DFT results

Compound & Symmetry & System & Method & Remark & Result & expt. \\
\hline
Cs2S & Pnma & - & r2SCAN+U+rVV10 & - & compression modulus 17 GPa & bulk modulus = 6.7 GPa \\
rhombohedral NaTbSe$_2$ & R$\bar{3}$m, #166 & - & HSE06 & 4f levels left out & calculated minimum vertical gap between the valence and conduction bands 3.62 eV & - \\
(121)-oriented orthorhombic SrCeO$_3$ surface & Pnma, #62 & - & PBEsol & - & ionization potential (IP) 5.3 eV & - \\
VFe4Co & P4/mmm & (110) surface & r2SCAN & - & E$_{surf}$ 2.6 J/m^2 & - \\
scheelite-type AgReO$_4$ & - & - & an optimally tuned hybrid with spin-orbit coupling & - & calculated band-gap energy 4.7 eV & - \\
fergusonite LaNbO$_4$ & - & - & Boltzmann equation in r2SCAN & - & relative coherence contribution to the lattice thermal conductivity at room temperature (r2SCAN) 15.6 %; ratio of maximum to minimum directional lattice thermal conductivity at room temperature from the Boltzmann transport equation with the r2SCAN functional 1.46; r2SCAN BTE phonon thermal conductivity κ$_{ph}$ in the direction of poorest heat conduction at room temperature 2.34 W/(m K); mean fractional phonon linewidth ⟨Γ/ω⟩ at room temperature from r²SCAN 3.3 %; average lattice thermal conductivity at room temperature from the Boltzmann transport equation with r2SCAN 2.84 W/(m K) & - \\
tetragonal Au$_2$AlBS$_4$ & I$\bar{4}$, #82 & - & r2SCAN+rVV10 & - & net spin moment 0.0 Bohr magnetons per atom & - \\
Ca2ZrO4 & Pbam & - & r2SCAN, Reuss's bound at 300 K & - & bulk modulus (Reuss bound) at room temperature calculated with r²SCAN 125.6 GPa & - \\
MgCd2ZnTe4 & I-4 & - & QSGW with the vertex & - & E$_g$ (QSGW with vertex corrections) 2.53 eV; smallest direct gap in vertex-corrected quasiparticle self-consistent GW 2.53 eV & - \\
two-layer pseudowollastonite (CaSiO$_3$) & - & - & r2SCAN0, of the electrons alone, at long wavelengths & - & linear birefringence 0.034; optical refractive index 1.599 & refractive index = 1.615 (α, pseudowollastonite); CaSiO3 (wollastonite, P-1): size of the birefringence = 0.0135 (single crystal, average value for the natural mineral) \\
orthorhombic Tl$_2$Cu$_2$SnS$_4$ & Ibam, #72 & - & perturbation theory (r2SCAN) & - & ε$_∞$ used in AMSET 9.5 & - \\
monoclinic Ge$_2$Te$_3$ & C2/m, #12 & - & rev-vdW-DF2 & - & mass per unit volume 5.11 g/cm3; signed distance to the hull of all other phases (positive above) 132 meV per atom & - \\
cubic ZrFe$_3$ & Pm$\bar{3}$m, #221 & - & r2SCAN & - & cell volume per atom 14 A^3/atom & - \\
monoclinic Hf$_2$CoCuGe$_2$ & P2$_1$/m, #11 & wavelength: 633, thickness: 10 & r2SCAN & - & minimum plasma frequency over polarization directions 1.33 eV; middle principal plasma frequency normalised by the highest 0.87; 633 nm reflectivity 50 %; plasmonic quality factor −ε$_1$/ε$_2$ at 633 nm 0.00; L* 75; colour coordinate a* 1 & - \\
SrHF3 & Pnma & - & r2SCAN+rVV10 & - & mass per unit volume 4.18 g/cm3; signed distance to the hull of all other phases (positive above) -18 meV per atom; E$_{coh}$ per atom 4.68 eV atom⁻¹ & SrHF3 (phase not stated): density = 3.999 g/cm³ \\
Na2PdP & Cmcm & (110) surface & PBEsol & - & E$_{surf}$ 0.5 J/m^2 & - \\
triclinic BaSi$_7$P$_{10}$ & P1, #1 & - & r2SCAN+rVV10 & - & shear modulus 43 GPa; modulus of elasticity in tension 104 GPa & - \\
tetragonal Al$_4$Sb$_3$As & I$\bar{4}$2m, #121 & - & r2SCAN+rVV10 & - & cell volume per atom 27 A^3/atom & - \\
Sc4Al4O11 & P1 & - & strained cells' levels (r2SCAN, without spin-orbit coupling) & - & deformation potential Ξ of the conduction band 1.1 eV & - \\
PaTaO5 & Pbcm & - & r2SCAN & - & net spin moment 0.0 Bohr magnetons per atom & - \\
orthorhombic Rb$_2$Cu$_2$SnTe$_4$ & Fmm2, #42 & - & r2SCAN & - & shear modulus 14 GPa; modulus of elasticity in tension 36 GPa & - \\
rhombohedral ZrGeO$_3$ & R$\bar{3}$, #148 & - & phonons at Γ and the response to a field (r2SCAN+U+rVV10) & - & static dielectric constant used in AMSET 20.1; polar phonon effective energy ħω_eff 75 meV & - \\
Mg3Si4O10(O2) & Cc & - & AMSET (on r2SCAN's bands) & - & μ$_e$ in the photodiode 0.6 cm2/V·s; hole mobility in the photodiode 0.0 cm2/V·s & - \\
GeV3O9 & Cc & - & r2SCAN+U, with HSE06's ε∞ & - & maximum zone-center phonon frequency with LO-TO splitting 1020 cm^-1; largest principal refractive index 2.07 & - \\